{"formula": "gaseous SiCl2(SMe2)⁺", "case": "doublet, cation of: dichloro(dimethyl sulfide)silicon", "xc": "ωB97X-D3(BJ)", "zero-point energy [eV]": 2.249}
{"formula": "gaseous ZrI", "case": "name: zirconium monoiodide", "xc": "binary-encounter-Bethe (BEB) theory on Hartree-Fock orbitals with an ωB97M-V threshold", "remark": "not checked against measurements; Hartree-Fock's electronic state may differ from DFT's; a ground state's spin is unsure", "electron-impact ionization rate coefficient (Maxwellian electrons, kT = 2 eV) [m³/s]": 1.9e-15, "electron-impact ionization rate coefficient (Maxwellian electrons, kT = 3 eV) [m³/s]": 9.3e-15, "electron-impact ionization rate coefficient (Maxwellian electrons, kT = 5 eV) [m³/s]": 3.8e-14, "electron-impact ionization rate coefficient (Maxwellian electrons, kT = 10 eV) [m³/s]": 1.3e-13}
{"formula": "the gas-phase dissociative ionization e⁻ + SeHMe → SeMe⁺ + H + 2 e⁻", "xc": "B2GP-PLYP-D3(BJ)//ωB97X-D3(BJ)", "remark": "not checked against measurements", "thermochemical threshold energy at 0 K [eV]": 11.88}
{"formula": "O⁺ + I dissociation channel of isolated IO⁺", "xc": "ωB97M-V//ωB97X-D3(BJ)", "remark": "not checked against measurements", "dissociation energy at 0 K [eV]": 6.15}
{"formula": "melt-quenched amorphous InGaZnO4 (quench rate 3 K/ps)", "case": "O atom (bonded to 3 In and 1 Zn at 2.13 to 2.20 Å), non-defective cell, melt-quench realization 5", "xc": "LAK on r2SCAN geometries", "remark": "such values missed their lab check; a learned potential made the glass", "quadrupole coupling C_Q of ¹⁷O [MHz]": -2.60}
{"formula": "single gas-phase pair of neutral Kr and Bi atoms", "case": "lowest-energy electronic solution found, interaction potential in units of the bare nucleus–nucleus Coulomb energy", "xc": "scalar-relativistic r2SCAN", "remark": "not checked against measurements", "screening function (0.8 Å apart)": 0.0131, "screening function (0.9 Å apart)": 0.00916, "screening function (1 Å apart)": 0.00653}
{"formula": "bare TiN(100)", "case": "reaction MoCp2H2 → MoH2(C5H5)* + C5H5* (MoCp2H2 = bis(cyclopentadienyl)dihydridomolybdenum) at a full inhibitor layer of bis(dimethylamino)dimethylsilane (bound by SiMe2(NMe2)2 → SiC4H12N* + C2H6N*; 1.1 per nm²), 1.78 nm² cell, gas at 10 Pa", "xc": "transition-state theory on r2SCAN+rVV10", "remark": "not checked against measurements; its electronic state is in doubt; with estimated vibrations", "Arrhenius activation energy of the reaction from the adsorbed state (250 °C) [eV]": 1.99, "log10 of the prefactor of the reaction from the adsorbed state in s⁻¹ (250 °C)": 12.3, "log10 of the rate constant of the reaction from the adsorbed state in s⁻¹ (250 °C)": -6.8}
{"formula": "sphalerite-type ZnO with Cd occupying 8.33% of the cation sublattice", "case": "0 GPa, Zn44Cd4O48 quasirandom supercell, single configuration", "xc": "GGA-PBEsol", "remark": "not checked against measurements", "lattice constant a [Å]": 4.587}
{"formula": "adsorbate-free Mo(110)", "case": "C atom (bonded to 3 H and N, and to Mo of the surface) of intact adsorbed Ta(NMe2)5, 0.89 nm⁻² coverage", "xc": "RPBE ΔSCF on r2SCAN+rVV10 geometries", "remark": "its lab check passed, but had no case like this; partly dissociated, with a bond stretched by over 18%; at best metastable, as a reacted form is lower", "core-level C 1s binding energy (from the Fermi level, calibrated to one measured line) [eV]": 285.38}
{"formula": "(305)[010] symmetric tilt boundary of C11b-WSi2", "xc": "RPBE", "remark": "not checked against measurements; a lower structure may exist", "work of separation [J/m²]": 3.03}
{"formula": "anatase TiO2", "sg": "I41/amd, #141", "case": "Cl_{i} diffusion, path: the lowest for long-range travel within one plane, charge -1", "xc": "GGA-PBEsol", "remark": "a rival form or path lies close; not checked against measurements", "lowest principal value of the saddle's elastic dipole less the ground state's orientation average (positive if it expands the crystal) [eV]": -9.9, "middle principal value of the saddle's elastic dipole less the ground state's orientation average (positive if it expands the crystal) [eV]": -3.7, "highest principal value of the saddle's elastic dipole less the ground state's orientation average (positive if it expands the crystal) [eV]": 2.4}
{"formula": "gas-phase dissociative electron attachment e⁻ + SiH2(nBu) → SiH(nBu)⁻ + H", "xc": "B2GP-PLYP-D3(BJ)//ωB97X-D3(BJ)", "remark": "not checked against measurements", "thermochemical threshold energy at 0 K [eV]": 2.14}
{"formula": "wurtzite AlN", "sg": "P63mc, #186", "case": "Zn_{i} diffusion, path: the lowest for long-range travel within one plane, charge 0", "xc": "r²SCAN", "remark": "a rival form or path lies close; not checked against measurements", "migration barrier at a hydrostatic volume change of -1.5% [eV]": 0.412, "migration barrier at a hydrostatic volume change of +1.5% [eV]": 0.354, "migration barrier at -2% biaxial strain in the (001) plane [eV]": 0.345, "migration barrier at +2% biaxial strain in the (001) plane [eV]": 0.436, "migration barrier at -1% strain under uniaxial stress along [100] in the most favourable orientation [eV]": 0.381, "migration barrier at +1% strain under uniaxial stress along [100] in the most favourable orientation [eV]": 0.430}
{"formula": "polar Pca2₁ ZrO2 with cation-site fractions of 3.12% Ca and 3.12% Mo", "case": "stress-free, one Zr30CaMoO64 SQS, monodomain, 1 = long axis, 3 = polarization direction with fluorite as the nonpolar reference", "xc": "LDA", "remark": "not checked against measurements", "piezoelectric constant e33 [C/m²]": -1.84, "piezoelectric constant e31 [C/m²]": -1.53, "piezoelectric constant e32 [C/m²]": -1.78, "piezoelectric constant e15 [C/m²]": -0.20, "piezoelectric constant e24 [C/m²]": 0.81}
{"formula": "reaction Ti(CH3)(Cp)* → Ti(Cp)* + CH3* on Si-terminated TiSi(210) (axes b < c < a)", "xc": "r2SCAN+rVV10//rev-vdW-DF2", "remark": "this method puts whole depositions too far uphill", "reaction energy (each species adsorbed separately) [eV]": 0.57}
{"formula": "W", "sg": "Im-3m, #229", "case": "free-standing (100) slab, 1.11 nm thick,, 7 monolayers", "xc": "RPBE on rescaled r2SCAN geometries", "remark": "this method missed its lab check on elements' work functions; the relaxation wasn't fully converged", "work function [eV]": 3.94}